First-principles data

At the CCSD(T)//ωB97X-D3(BJ) level, the splitting of a free SO2F molecule into neutral SOF and O fragments (remark: not checked against measurements) shows a bond dissociation energy at 0 K of 3.62 eV. According to B2GP-PLYP-D3(BJ)//ωB97X-D3(BJ), SnF2(NH2)(g) dissociating to SnF2(g) and NH2(g) (remark: not checked against measurements) has a bond dissociation energy at 0 K of 0.96 eV. According to r²SCAN-D4//ωB97X-D3(BJ), the gas-phase dissociation CuF(dmap) → CuF + dmap (dmap: 1-dimethylamino-2-propoxo) (remark: not checked against measurements) has a bond dissociation energy at 0 K of 3.59 eV. At the CCSD(T)//ωB97X-D3(BJ) level, the gas-phase dissociation PMe2(iPr) → PMe2 + iPr (remark: not checked against measurements) shows a bond dissociation energy at 0 K of 2.95 eV. According to ωB97M-V//ωB97X-D3(BJ), the gas-phase dissociation GaFCl2 → GaFCl + Cl (remark: not checked against measurements) has a bond dissociation energy at 0 K of 4.10 eV. At the B2GP-PLYP-D3(BJ)//ωB97X-D3(BJ) level, the gas-phase dissociation MgCp(NCO) → Mg(NCO) + Cp (remark: not checked against measurements) shows a bond dissociation energy at 0 K of 3.61 eV. At the ωB97M-V//ωB97X-D3(BJ) level, the gas-phase dissociation CdO → Cd + O (remark: not checked against measurements; spin-contaminated; the neutral has a lower form) shows a bond dissociation energy at 0 K of 0.83 eV. At the ωB97M-V//ωB97X-D3(BJ) level, the gas-phase dissociation Ca(allyl)2 → Ca(allyl) + allyl (remark: not checked against measurements) shows a bond dissociation energy at 0 K of 2.62 eV. According to CCSD(T)//ωB97X-D3(BJ), the splitting of a free CrF2 molecule into neutral CrF and F fragments (remark: not checked against measurements) has a bond dissociation energy at 0 K of 5.28 eV. At the r²SCAN-D4//ωB97X-D3(BJ) level, the splitting of a free HOCl molecule into neutral ClO and H fragments (remark: not checked against measurements) shows a bond dissociation energy at 0 K of 3.76 eV. At the B2GP-PLYP-D3(BJ)//ωB97X-D3(BJ) level, the gas-phase dissociation NiS → Ni + S (remark: not checked against measurements) shows a bond dissociation energy at 0 K of 3.12 eV. At the ωB97M-V//ωB97X-D3(BJ) level, the gas-phase dissociation SnMe3(iPr) → SnMe3 + iPr (remark: not checked against measurements) shows a bond dissociation energy at 0 K of 2.65 eV.